In2SiS (No. 122) | HSE06 | calculated bandgap 1.25 eV
Zr2TiCu2In3 (No. 38) | HSE06 | density of states within about 0.2 eV of the Fermi energy 0.320 states/eV per atom | spin polarisation in the vicinity of the Fermi level -21.12 % | largest local spin magnetic moment μ_spin 0.866 Bohr magnetons
LaY2Cd (No. 25) | PBEsol (remark: without LO-TO splitting) | highest-frequency Γ mode without LO–TO splitting 142 1/cm
Nb2Pd3 (Immm), +1.5% uniaxial strain along [010] | r2SCAN (remark: without LO-TO splitting) | highest-frequency Γ mode without LO–TO splitting 204 1/cm
BaSrZnMoO6 (No. 216) | PBEsol (remark: without LO-TO splitting) | highest-frequency Γ mode without LO–TO splitting 802 1/cm
ZrWSn2S8 (No. 12) | HSE12s+SOC | volume 23.2 Å³ per atom
Sn3Ge8Pb (P3m1) | r2SCAN | theoretical density 5.807 g cm⁻³ | average nearest-neighbor distance 2.569 Å | unit cell dimension a 4.238 Å | cell length c 21.03 Å | Pb-site bond length averaged over the 4 nearest neighbours 2.678 Å
Cu7Al (No. 225) | PBEsol | bulk resistivity at room temperature 3.5 μΩ cm
HfNbSi (No. 46), in the unit cell of HfWSi | r2SCAN | bulk resistivity at room temperature 24.5 μΩ cm
Mg4Nb2PdAu5 (I4/mmm) | PBEsol | longitudinal wave velocity of the polycrystalline aggregate 4.064 km/s | transverse sound velocity vt of the polycrystalline aggregate 2.067 km/s | θD from elastic constants 269.1 K
Ge3Si (No. 160) | SCAN+rVV10 | E_form 0.01 eV atom⁻¹
TaAu (No. 11), in the unit cell of VAu | r2SCAN (remark: without LO-TO splitting) | highest-frequency Γ mode without LO–TO splitting 230 1/cm